Compound & Theory & Remark & Result \\
\hline
Ge$_{0.96875}$Sn$_{0.03125}$–Ge$_{0.9375}$Sn$_{0.0625}$ heterointerface, coherently strained to (001)-oriented Ge & HSE06 with spin–orbit coupling & - & electron barrier from the first layer into the second -0.00743 eV; hole barrier from the first layer into the second -0.0610 eV; calculated first layer's gap 0.614 eV; calculated second layer's gap 0.546 eV \\
I4/mmm Y2BiO2(101) on Ia-3 Dy2O3(110) & r2SCAN+rVV10 & - & shortest distance across 2.12 Å; interface dipole 0.124 eV \\
cubic LuMg(111) on fcc Cu(111) & r2SCAN+rVV10 & - & work of separation 2.72 J/m²; shortest distance across 2.45 Å; contact potential -1.94 eV \\
cubic CdS(110) deposited on monoclinic Al$_{2}$Ge$_{2}$O$_{7}$(110) & r2SCAN+rVV10 with HSE06 band edges & - & valence offset (film less substrate) 1.70 eV; conduction offset (film less substrate) -1.85 eV \\
GeSe/SnS$_{2}$ heterobilayer & HSE06 with r2SCAN's spin-orbit shift & unreliable, as it has next to no gap & calculated lower sheet's gap 2.46 eV; calculated upper sheet's gap 1.82 eV \\
Fm-3m TiN(100) on Immm CsO(013), fit 2 & r2SCAN+rVV10 with HSE06 band edges & this method failed a lab check: a barrier's change between two metals on one substrate & electron barrier 2.44 eV; hole barrier 0.783 eV \\
face-centered cubic Pt(111) on β-DyH$_{2}$(111) & r2SCAN+rVV10 & - & work of separation 3.86 J/m²; shortest distance across 2.67 Å; contact potential 2.92 eV \\
W(110) on TiN(001) (rock salt structure) & r2SCAN+rVV10 & - & work of separation 3.24 J/m²; work of adhesion (at most twice the metal's surface energy) 3.24 J/m²; contact angle 99.9 degrees; spacing 2.12 Å \\